First-principles data

Q: What does PBEsol, quasi-harmonic to first order give for Ni₄LaSrP₄ (P4/mmm)?
A: The αL (directional mean, 300 K, PBEsol) is 19.3 10⁻⁶/K, the mode-averaged Grüneisen parameter at 300 K calculated with the PBEsol functional is 2.25 and the (∂P/∂T)_V at 300 K from PBEsol is 5.77 MPa/K.

Task: estimate the PBEsol result for MoCoP2 (P63/mmc).
Answer: atomic volume 13 A^3/atom

Task: estimate the r2SCAN result for SrPtGe (P213).
Answer: magnetic moment 0.0 Bohr magnetons per atom

Q: What does PBE give for Hf₂LiN₃ (Cmcm)?
A: The magnetic moment is 0.0 Bohr magnetons per atom.

Q: What does r2SCAN+rVV10 give for BeThLaSi₃ (Imm2)?
A: The crystallographic density Dx is 6.39 g/cc, the decomposition energy ΔEd (compound minus competing phases) is 27 meV per atom, the cohesive energy per atom is 5.51 eV atom⁻¹ and the density of states at the Fermi energy is 0.32 per eV per atom.

Task: estimate the a calculation of effective masses (r2SCAN on HSE06's structure, without spin-orbit coupling) result for Sn₂CdSrO₆ (R3).
Answer: hole effective mass in the lightest direction 1.63 m₀, effective hole mass mh* along the direction of largest mass 12.04 m₀, energy separation between the highest and second-highest valence bands at the VBM k-point 0.27 eV, minimum interband spacing to the next-higher band over near-edge electron states 4.29 eV and minimum splitting between the top two valence bands near the VBM 0.05 eV

Task: estimate the r2SCAN result for Zr₃P (I4̄).
Answer: magnetic moment 0.0 Bohr magnetons per atom

Task: estimate the r2SCAN result for LiLuS2 (R-3m).
Answer: atomic volume 19 A^3/atom

Task: estimate the anisotropic Eliashberg theory in r2SCAN result for RhMgTe (F4̄3m).
Answer: anisotropic Eliashberg Tc (r2SCAN) 0.7 K

Task: estimate the r2SCAN result for MoNbRbO₆ (Cm).
Answer: magnetic moment 0.0 Bohr magnetons per atom

Task: estimate the derived from perturbation theory for the dielectric response (r2SCAN) result for AuPO3 (C2221).
Answer: birefringence in the layer plane 0.022

Q: What does r2SCAN give for CaC₆ (R3̄m)?
A: The atomic volume is 10 A^3/atom.